First-principles data

## NbWCo4 (F-43m)
DFT-HSE06 results
volume: 13 Å³ per atom

## Cu4Al3GaTe8 (C2)
DFT-PBEsol results
volume: 27 Å³ per atom

## Ca2HfPbO6 (P21/c, #14)
DFT-r2SCAN results
volume: 13 Å³ per atom

## La6ZnIn (I4/mmm)
SevenNet-l3i5 (machine-learned potential) results
remark: doubtful: it relaxed to a cell whose proportions differ from the given one's by over 8%
volume: 34 Å³ per atom